DFT results

Crystal  Case  Functional  Remark  Result
bond cleavage in NH₃* to yield NH₂* and H* on Ru(101̄5) with an acetylacetonate adlayer of 1.8 ligands nm⁻²  1.69 nm² cell, acac: acetylacetonate  rev-vdW-DF2  this method missed its lab check on clean surfaces' barriers  forward activation barrier from the adsorbed reactant 1.16 eV; transition-state energy relative to the separately adsorbed products 1.47 eV
decomposition of adsorbed Rh(CH₂CHCH₂)(CO)₂ to adsorbed Rh(CO)₂ and adsorbed CH₂CHCH₂ on Rh(211) with 7.5 preadsorbed O atoms per nm²  slab area 1.07 × 10⁻¹⁴ cm² per cell  optB88-vdW//rev-vdW-DF2  the same calculation in rev-vdW-DF2 missed its lab check on clean surfaces' barriers; the layer rearranges into a higher form than its reference, and a lower one may exist  forward activation barrier from the adsorbed reactant 0.14 eV; energy of the activated complex relative to the reactant in the gas phase -2.16 eV
reaction Ir(hfac)(CO)2* → Ir(CO)2* + hfac* on Ir(211) precovered with 5.5 H per nm²  1.82 nm² cell, hfac: hexafluoroacetylacetonate  r²SCAN+rVV10//rev-vdW-DF2  the same calculation in rev-vdW-DF2 missed its lab check on clean surfaces' barriers  forward activation barrier from the adsorbed reactant 0.37 eV; energy of the activated complex relative to the reactant in the gas phase -3.35 eV; coverage-induced shift of the transition-state energy from its clean-surface value, both relative to the gas phase 1.32 eV
*PF₃ → *PF₂ + *F on the Al/Ru-terminated RuAl(110) facet  -  RPBE//rev-vdW-DF2  -  forward activation barrier from the adsorbed reactant 0.76 eV; energy of the activated complex relative to the reactant in the gas phase -0.74 eV